Co<sub>2</sub>AlB<sub>2</sub> [#127] by r2SCAN -> magnitude of the Al quadrupole coupling constant 0.961 MHz, position of the highest-frequency peak in the aluminum NQR spectrum 0.266 MHz, V<sub>zz</sub>(B) -0.67 ×10²¹ V/m², EFG asymmetry (B) 0.68, magnitude of the B quadrupole coupling constant 0.655 MHz, position of the highest-frequency peak in the boron NQR spectrum 0.352 MHz
KMn(SeO<sub>4</sub>)<sub>2</sub> [#2] by HSE06 -> calculated energy band gap 3.1 eV
CuGaRhS<sub>4</sub> [#91] by r2SCAN -> mean Bader effective charge Q<sub>B</sub> of Cu 0.64 e, mean Bader effective charge Q<sub>B</sub> of Ga 1.34 e, mean Bader effective charge Q<sub>B</sub> of Rh 0.64 e, mean Bader effective charge Q<sub>B</sub> of S -0.65 e
GeNb<sub>2</sub>O<sub>6</sub> [#160] by r2SCAN -> B/G 1.34, speed of sound (longitudinal) 5.15 km s⁻¹, transverse sound velocity 3.15 km s⁻¹, v<sub>m</sub> 3.48 km s⁻¹, Debye characteristic temperature 434 K, minimum lattice thermal conductivity 1.1 W/m-K